Computed values

Crystal  Space group  Case  Theory  Remark  Formation energy from the elements [eV per atom]  experiment
zinc-blende SiGe  F-43m  -  PBE  -  0.05  -
trigonal Sc₃Y₂BN₆  P3m1, trigonal  -  r2SCAN  doubtful: it includes the strain energy of another functional's geometry  -1.39  -
monoclinic VZn₂AsO₇  C2/m, monoclinic  C2/m order with 0% unlike pairs  PBEsol  -  -1.71  -
monoclinic ordered SnS₀.₂₅Te₀.₇₅  Pm, monoclinic  -  PBEsol  -  -0.31  -
orthorhombic WMnC₂  Amm2, orthorhombic  -  revPBE  doubtful: it includes the strain energy of another functional's geometry  0.65  -
trigonal Ga₃InSe₃S  P3m1, trigonal  -  MS2  doubtful: it includes the strain energy of another functional's geometry  -0.57  -
monoclinic ordered Sn₀.₈₇₅Ge₀.₁₂₅  Cm, monoclinic  -  MACE-MPA-0 (machine-learned potential)  -  0.01  -
AuCu5I6  P3m1  -  LDA  doubtful: it includes the strain energy of another functional's geometry  -0.32  -
hexagonal NbTa₂N₃  P6̄, hexagonal  -  LAK  doubtful: it includes the strain energy of another functional's geometry  -1.24  -
Cd2Ta2O7  Fd-3m  -  PBEsol  -  -2.29  -
trigonal MoSiC₂  P3m1, trigonal  -  PET-MAD-S 1.6 (machine-learned potential)  -  0.15  -
hexagonal ZrCl₃  P6₃/mcm, hexagonal  -  PBE  doubtful: it includes the strain energy of another functional's geometry  -1.79  ZrCl3 (phase not stated): formation enthalpy = -179 kcal/mol (single crystal, 298.15 K)
L11 AgPt  R3̄m, rhombohedral  -  PBEsol  doubtful: it includes the strain energy of another functional's geometry  -0.02  -
monoclinic Nb₂SrC₂  P2/m, monoclinic  -  PBEsol  -  0.11  -
GaBP2  R3m  -  PBE  -  -0.16  -
tetragonal InAgLa₂Sb₄  P4̄m2, tetragonal  -  PBE  -  -0.66  -
GaInO3  Cm  -  vdW-DF-cx  -  -1.75  -
Mn4N  P-43m  -  PBE  doubtful: it includes the strain energy of another functional's geometry  0.26  Mn4N (ε, Pm-3m): formation enthalpy = -30.5 kcal/mol, or -0.265 eV/atom (298 K)
tetragonal Al₃CuPt  I4mm, tetragonal  -  r2SCAN  doubtful: it includes the strain energy of another functional's geometry  -0.44  -
trigonal GeSi₅C₆  P3m1, trigonal  -  PBEsol  -  -0.16  -
tetragonal GeSb₂Te₄  I4̄m2, tetragonal  -  rSCAN  doubtful: it includes the strain energy of another functional's geometry  0.02  GeSb2Te4 (phase not stated): formation enthalpy = -92 kJ/mol, or -0.136 eV/atom
monoclinic CoTiTe₄  P2/m, monoclinic  -  LDA  doubtful: it includes the strain energy of another functional's geometry  -0.34  -
cubic AuNiCs₂F₆  Fm3̄m, cubic  -  PBE  -  -1.89  -
orthorhombic AlCd₂AgS₄  Pmn2₁, orthorhombic  -  PET-MAD-S 1.6 (machine-learned potential)  -  -0.89  -
NaCl-type InP  -  -  PBEsol  -  -0.04  InP (sphalerite, F-43m): formation enthalpy = -22 kcal/mol (298 K)
In2AlGaAs3Sb  Amm2  Amm2 order with 50% unlike pairs  AM05  doubtful: it includes the strain energy of another functional's geometry  -0.21  -
ScVNb2O8  C222  -  WC  doubtful: it includes the strain energy of another functional's geometry  -2.88  -
TiSnWSe6  Cm  -  LDA  doubtful: it includes the strain energy of another functional's geometry  -0.60  -
rhombohedral InSb₃Se₃Te₃  R3m, rhombohedral  -  optB88-vdW  doubtful: it includes the strain energy of another functional's geometry  -0.19  -
rhombohedral Al₃Ni₂Co₂  R3̄m, rhombohedral  -  PBEsol  -  -0.09  -
orthorhombic In₅GaPBi₅  Pmm2, orthorhombic  -  PET-OMat-S (machine-learned potential)  doubtful: it includes the strain energy of another functional's geometry  0.09  -
Sn2GeSiO8  Cmm2  -  LDA  doubtful: it includes the strain energy of another functional's geometry  -2.22  -